Computed values

When the reaction Cl* + H* → HCl(g) (recombinative desorption) at neighbouring atoms of two dimers in one row (Si-Cl and Ge-H) on Si(001)-(2×1) with all other surface sites capped by H (A = 2.36 nm² per surface cell) is calculated with rev-vdW-DF2//r2SCAN+rVV10 (remark: r2SCAN+rVV10 missed its lab check on barriers; a lower path may exist; a spin crossing wasn't calculated; no saddle was found), the forward activation energy is 2.74 eV.
We ran rev-vdW-DF2//r2SCAN+rVV10 on the reaction Hf(MeCp)2Me(OMe) → Hf(MeCp)2(OMe)* + Me* (opening one of the surface's Si-Si bonds; Hf(MeCp)2Me(OMe) = methoxo(methyl)bis(methylcyclopentadienyl)hafnium) on H/Si(100)-(2×1) at one H per dimer atom (A = 1.18 nm² per cell) (remark: r2SCAN+rVV10 missed its lab check on barriers; from a constrained structure, not a true saddle) and found that its activation energy Ea referenced to the adsorbed state is 1.32 eV and its saddle-point energy relative to the isolated reactants is 0.66 eV.
When the reaction O-AlMe(OiPr)* + H2O → O-Al(OH)(OiPr)* + CH4 (co-reactant's ligand exchange; following O-H* + AlMe2(OiPr) → O-AlMe(OiPr)* + CH4; the grafted Al is bonded to one O and one OH of the surface) on alpha-cristobalite SiO2 (101) surface, single silanol coverage 4.9 /nm² (A = 1.63 nm² per surface cell) is calculated with HSE06-D3(BJ)//r2SCAN+rVV10 (remark: r2SCAN+rVV10 missed its lab check on barriers; a lower path may exist), the Ea (relative to the adsorbed state) is 1.31 eV, the energy of the transition state above the separated reactants is 0.42 eV and the backward barrier from the adsorbed products is 1.96 eV.
We ran rev-vdW-DF2//r2SCAN+rVV10 on the reaction SiH4(g) + Cl* → H* + SiH3Cl(g) (exchange with a surface group; the two bonds swap partners) at a surface Ge atom on Ge(110) surface covered with adsorbed chlorine (A = 1.36 nm² per surface cell) (remark: not checked against measurements; includes the strain of a crowded layer) and found that its Ea (relative to the adsorbed state) is 1.72 eV, its energy of the transition state above the separated reactants is 1.45 eV, its backward barrier from the adsorbed products is 2.34 eV and its overall kinetic barrier for reaction and desorption (largest cumulative climb between any state and a later one) is 1.72 eV.